First-principles data

We ran OFR2 on a neutral Zr-on-Hf antisite defect (site 2 of 2) in Hf3Zr2S8Te2 (P-3m1, trigonal) (45-atom cell, from the pure elements) (remark: doubtful: it includes the strain energy of another functional's geometry) and found that its energy of formation is 0.02 eV.